At the SevenNet-0 (machine-learned potential) level, a substitutional Sn impurity at the In site (Sn_In) (site 2 of 3) in In5GaSb6 (space group P1, No. 1) (sublattice concentration 1/15) shows an energy of substitution of 0.29 eV.
According to PBEsol+D3(BJ), a neutral In-on-Ga antisite (site 1 of 3) in In2Ga3P4As (space group Cm) (30-atom cell, from the pure elements) (remark: doubtful: it includes the strain energy of another functional's geometry) has a ΔEf of 0.18 eV.
According to HSE, CsKPdH6 (space group F-43m, No. 216) has a Debye temperature from elastic wave velocities of 169.0 K.
According to optB88-vdW, a substitutional Na impurity at the Sr site (Na_Sr) (8-fold site) in Sr3PdP4 (space group Immm, No. 71) (sublattice concentration 1/12) has an electronic density of states near the Fermi level (within about 0.4 eV) of 0.311 states/eV per atom.
At the r²SCAN level, the (100) surface of SrLa2Sn2 (space group P4/mbm) (13.5 Å film) shows a mean nearest-neighbour distance of 3.253 Å, a slab thickness d between the centres of the outermost atoms of 11.86 Å and a smallest interatomic separation of 3.145 Å.
At the HSE level, a substitutional Hg impurity at the In site (Hg_In) (4-fold site) in MgMnIn4S8 (space group R3m, No. 160) (sublattice concentration 1/8) (remark: not the ground state) shows an electronic density of states near the Fermi level (within about 0.4 eV) of 0.095 states/eV per atom, a spin polarisation near the Fermi level of 99.84 %, a total spin magnetic moment of the cell of 9 μB and a maximum local spin moment of 4.549 μB.
At the HISS level, LiCu3MnSe4 (space group P-43m, No. 215) shows a maximum local spin moment of 4.187 μB.
According to GGA-PBEsol, a neutral Sn-site vacancy (V_Sn) in HfRhPdSn (space group F-43m, No. 216) (pure-element reservoirs, 32-atom supercell) has a ΔEf of 2.29 eV.
According to r²SCAN, TiCrP8 (space group C2) (remark: doubtful) has a volume of 16.3 A^3/atom.
At the r²SCAN level, a neutral In-site vacancy (V_In) (site 4 of 4) in In4P3As (space group P3m1, No. 156) (pure-element reservoirs, 32-atom supercell) shows a ΔEf of 4.49 eV.
At the GGA-PBEsol level, a neutral native Ca interstitial (Ca_i) in Ca3Ag2Al9 (space group C2/m, No. 12) (pure-element reservoirs, 28-atom supercell) shows a ΔEf of 1.95 eV.
According to LDA (VWN), Hf2Ti2N (space group Cmmm) (remark: doubtful: it includes the strain energy of another functional's geometry) has an energy relative to the composition-weighted average of Ti4N and Hf4N in their Cmmm forms of 24.93 meV atom⁻¹.
According to r²SCAN, a substitutional Cu impurity at the Co site (Cu_Co) in cobalt chromite (space group I41/amd, No. 141) (sublattice concentration 1/4) has a lattice parameter a of 5.870 Å, a lattice constant c of 8.357 Å, an average nearest-neighbor distance at the 4-coordinate dopant site of 1.993 Å and an atomic volume change ΔΩ/Ω0 of -0.141 %.
At the optB88-vdW level, a neutral Se-site vacancy (V_Se) (site 3 of 5) in HfZr4Se10 (space group C2/m, No. 12) (30-atom supercell) (remark: doubtful: the moment doesn't fit the electron count, so bands are partly filled on this k-mesh) shows a total spin magnetic moment of the cell of 1.031 μB and a maximum local spin moment of 0.238 μB.
At the optPBE-vdW level, ScTi2Fe3 (space group P4/mmm, No. 123) (remark: doubtful: it includes the strain energy of another functional's geometry) shows a ΔEf of -0.36 eV per atom.
According to HSE, a neutral native Zn interstitial (Zn_i) in ZnNi2Se4 (space group I41/amd, No. 141) (pure-element reservoirs, 28-atom supercell) (remark: doubtful: it includes the strain energy of another functional's geometry) has a ΔEf of -0.13 eV.
At the GGA-PBEsol level, BaSr8As6 (space group R-3, No. 148) (remark: doubtful) shows a mean electronic dielectric constant ε∞ of 8.968 and an orientationally averaged refractive index in the long-wavelength limit of 2.995.
At the GGA-PBEsol level, a neutral Pt-site vacancy (V_Pt) (site 5 of 5) in TaNbPt14 (space group P4/mmm, No. 123) (pure-element reservoirs, 32-atom supercell) shows a ΔEf of 1.67 eV.
At the r²SCAN level, a neutral Se-site vacancy (V_Se) (site 1 of 3) in a sheet of InGa5Te3Se3 (pure-element reservoirs, 36-atom supercell) shows a ΔEf of 2.87 eV.
According to PET-MAD-S 1.6 (machine-learned potential), a substitutional Hf impurity at the Ta site (Hf_Ta) (site 2 of 2) in Ta3Ti2VC6 (space group P-1, No. 2) (sublattice concentration 1/6) has an energy of substitution of -0.57 eV.
At the r²SCAN level, AlGe2Sb (space group I-42d, No. 122) shows a Debye temperature from elastic wave velocities of 317.9 K.
According to PET-OMAD-S (machine-learned potential), Zr2NbIn (space group P4/mmm) has a lowest zone-centre optic mode frequency (negative when imaginary) of 118.4 cm^-1.
At the HISS level, the (11-20) facet of AuCu5Sn6 (space group P-31m, No. 162) (film 7.2 angstroms in thickness) shows an electronic density of states near the Fermi level (within about 0.2 eV) of 0.408 states/eV per atom.
At the GGA-PBEsol level, BaPt2Sb2 (space group C2/m) shows an electronic density of states near the Fermi level (within about 0.2 eV) of 0.560 states/eV per atom.
At the vdW-DF-cx level, a substitutional C impurity at the N site (C_N) (next to 2 Ga and 2 In) in InGa4N5 (space group Imm2, No. 44) (sublattice concentration 1/15) (remark: doubtful: the moment doesn't fit the electron count, so bands are partly filled on this k-mesh) shows a calculated width of the largest electronic gap close to EF of 0.411 eV and a calculated highest occupied to lowest unoccupied eigenvalue gap of 0.000 eV. In experiments on In0.20Ga0.80N (alloy, P63mc), the band gap is 2.4 eV (film, 298 K, n-type, corrected for Fermi energy using interpolated electron mass, resonant Raman scattering).
At the r²SCAN level, the (100) facet of SnSe3 (space group P21/m, No. 11) (film 5.6 angstroms in thickness) shows a conduction band minimum below the vacuum level of 4.32 eV.
At the DFT-LDA level, Cr3Si-type V3Pt shows an electronic density of states near the Fermi level (within about 0.4 eV) of 1.216 states/eV per atom.
At the r2SCANh level, a substitutional Si impurity at the N site (Si_N) (site 3 of 7) in Sc3In2Ga2N7 (space group R3m, No. 160) (4.76% Si doping) (remark: doubtful: the run may have ended in a false, metastable or unconverged electronic or spin state) shows a calculated width of the largest electronic gap close to EF of 0.265 eV and a calculated highest occupied to lowest unoccupied eigenvalue gap of 0.000 eV.
According to r²SCAN, a substitutional Ga impurity at the Mn site (Ga_Mn) in CsLiMnTe2 (space group I-4m2, No. 119) (sublattice concentration 1/5) (remark: not the ground state) has a total spin magnetic moment of the cell of 19 μB and a maximum local spin moment of 4.491 μB.
At the HSE12s level, a substitutional P impurity at the Se site (P_Se) (site 3 of 3) in La6GeSe5 (space group C2/m, No. 12) (sublattice concentration 1/15) shows an electronic density of states near the Fermi level (within about 0.4 eV) of 0.366 states/eV per atom.
According to HSE, Hg substituting for Cu in Cu2In2S3Te (space group C2) (1 in 8) has a calculated width of the largest electronic gap close to EF of 0.817 eV and a calculated highest occupied to lowest unoccupied eigenvalue gap of 0.000 eV.
According to HISS, a neutral Se vacancy (next to 3 Cd and 1 Mg) in MgCdSSe (space group Cm) (36-atom cell) has a calculated width of the largest electronic gap close to EF of 2.883 eV and a calculated highest occupied to lowest unoccupied eigenvalue gap of 2.883 eV.